Relaxed structures from a DFT study of the reaction SiH2I2* → SiHI2* + H* on Si-terminated IrSi(011) (axes b < a < c) precovered with 4.4 PF3 per nm²

They can include metastable forms and reference structures, such as a clean host or a free molecule. Learned potentials proposed many of the starting structures, and made any amorphous part.

A slab (F21Ir48P7Si48), relaxed in rev-vdW-DF2 with the first 48 atoms held:
124
Lattice="13.176 0 0 -5.5698 11.9409 0 0 0 27.5" pbc="T T F"
Si 6.923 2.416 6
Si -0.296 2.818 6
Si 2.237 5.401 6
Si 8.194 5.803 6
Si -2.449 8.386 6
Si 3.507 8.788 6
Si 6.04 11.371 6
Si -1.179 11.774 6
Ir 0.398 0.6 6.788
Ir 4.62 2.107 6.788
Ir 8.888 3.585 6.788
Ir -0.066 5.092 6.788
Ir 4.201 6.571 6.788
Ir 8.423 8.078 6.788
Ir -0.485 9.556 6.788
Ir 3.737 11.063 6.788
Ir 6.696 0.194 7.05
Ir 10.963 1.672 7.05
Ir 2.009 3.179 7.05
Ir 6.277 4.657 7.05
Ir -2.677 6.164 7.05
Ir 1.59 7.643 7.05
Ir 5.812 9.15 7.05
Ir -3.096 10.628 7.05
Si 2.703 0.961 7.837
Si 8.66 1.364 7.837
Si 11.193 3.947 7.837
Si 3.973 4.349 7.837
Si 6.506 6.932 7.837
Si -0.713 7.334 7.837
Si 1.82 9.917 7.837
Si 7.777 10.319 7.837
Si 12.434 0.724 8.916
Si 5.215 1.126 8.916
Si 7.747 3.709 8.916
Si 0.528 4.111 8.916
Si 3.061 6.694 8.916
Si 9.018 7.096 8.916
Si -1.625 9.68 8.916
Si 4.331 10.082 8.916
Ir 10.131 0.415 9.704
Ir 1.222 1.894 9.704
Ir 5.444 3.401 9.704
Ir 9.712 4.879 9.704
Ir 0.758 6.386 9.704
Ir 5.025 7.864 9.704
Ir -3.929 9.371 9.704
Ir 0.339 10.849 9.704
Ir 3.301 0.002 9.895
Ir 7.541 1.505 9.905
Ir -1.379 2.988 9.903
Ir 2.846 4.494 9.912
Ir 7.1 5.966 9.901
Ir -1.837 7.464 9.905
Ir 2.421 8.949 9.904
Ir 6.65 10.451 9.9
Si 3.51 2.28 10.705
Si 9.473 2.679 10.766
Si -1.128 5.23 10.789
Si 4.782 5.665 10.788
Si 7.348 8.211 10.765
Si 0.106 8.623 10.762
Si 2.689 11.188 10.756
Si -4.614 11.652 10.765
Si 6.204 2.484 11.825
Si 8.55 5.147 11.843
Si -3.185 8.417 11.841
Si -0.795 11.052 11.827
Si 5.295 11.417 11.85
Si 0.081 2.149 11.872
Si 1.452 5.462 11.883
Si 3.876 8.094 11.868
Ir 6.89 0.246 12.469
Ir 10.949 1.882 12.508
Ir 6.286 4.859 12.536
Ir -2.505 6.234 12.53
Ir 1.576 7.84 12.538
Ir 5.996 9.212 12.518
Ir -3.112 10.812 12.468
Ir 2.154 3.271 12.575
Ir 4.21 1.304 12.739
Ir 8.293 2.82 13.223
Ir -0.5 4.302 13.207
Ir 3.653 5.844 13.182
Ir 8.031 7.278 13.21
Ir -1.032 8.875 13.212
Ir 3.335 10.249 13.197
Ir 7.452 11.833 13.156
Si 9.128 0.632 13.343
Si 4.444 3.573 13.311
Si 8.232 9.603 13.315
Si 0.995 10.033 13.347
Si 1.915 1.055 13.375
Si 10.307 4.044 13.368
Si -0.286 6.643 13.43
Si 5.685 7.028 13.403
P -1.648 9.539 15.225
P 7.471 2.595 15.272
P 3.199 5.705 15.343
P 8.541 6.773 15.288
P 3.442 9.776 15.35
P 6.988 11.749 15.32
P -0.439 3.872 15.374
F -1.186 10.995 15.632
F 6.759 1.249 15.687
F -3.173 6.987 15.846
F -3.122 9.652 15.804
F 11.146 0.161 15.935
F 6.37 3.559 15.87
F 8.354 5.327 15.894
F 11.706 2.865 16.029
F 1.801 6.068 15.98
F 2.42 8.752 15.994
F 0.852 3.376 16.122
F 3.413 4.324 16.088
F 4.746 9.25 16.055
F 7.216 10.394 16.107
F 0.266 0.704 16.274
F -0.775 5.098 16.313
F 4.109 6.557 16.313
F 3.129 10.972 16.331
F 7.774 7.56 16.418
F 8.499 2.659 16.462
F -1.009 8.782 16.453
